DFT results

According to the study of adsorption in HSE06+D4 (starting from r2SCAN's structures), the tetragonal N15 Ti16 (001) surface (P4/mmm, tetragonal) has a HSE06-D4 Ead of H of 0.17 eV, a HSE06-D4 Ead of N of 1.05 eV and a hydrogen adsorption energy minus nitrogen adsorption energy using HSE06 with the D4 dispersion correction of -0.88 eV.
According to the study of adsorption in HSE06+D4 (starting from r2SCAN's structures), the trigonal Au2 Cu1 Ga1 Zn2 (011̄1) surface (P3̄m1, trigonal) has a HSE06-D4 Ead of H of -0.05 eV, a CO adsorption energy (HSE06+D4) of -0.99 eV and a ΔΔE_ads(H − CO) with the D4-corrected HSE06 hybrid functional of 0.94 eV.
According to the study of adsorption in HSE06+D4 (starting from r2SCAN's structures), the tetragonal Ga2 La1 Pd2 (001) surface (I4/mmm, tetragonal) has a HSE06-D4 Ead of H of -0.53 eV, a CO adsorption energy (HSE06+D4) of -1.66 eV and a ΔΔE_ads(H − CO) with the D4-corrected HSE06 hybrid functional of 1.14 eV.
At the the study of adsorption in HSE06+D4 (starting from r2SCAN+rVV10's structures) level, the (11-20) surface of Hg5Se4S (R3m) (remark: at this coverage) shows a HSE06-D4 Ead of H of 0.40 eV.
At the the study of adsorption in HSE06+D4 (starting from r2SCAN's structures) level, the orthorhombic P2 Zr1 (210) surface (Pnma, orthorhombic) shows a HSE06-D4 Ead of H of -0.01 eV, an OH adsorption energy (HSE06+D4) of -1.29 eV and a ΔΔE_ads(H − OH) with the D4-corrected HSE06 hybrid functional of 1.28 eV.
At the the study of adsorption in HSE06+D4 (starting from r2SCAN's structures) level, the trigonal C2 In2 Mo2 Ti1 (0001) surface (P3m1, trigonal) shows a HSE06-D4 Ead of H of -0.05 eV.
At the the study of adsorption in HSE06+D4 (starting from r2SCAN's structures) level, the (001) surface of HfGe (P21/m) shows a HSE06-D4 Ead of H of -0.14 eV, a HSE06-D4 Ead of N of -0.76 eV and a hydrogen adsorption energy minus nitrogen adsorption energy using HSE06 with the D4 dispersion correction of 0.62 eV.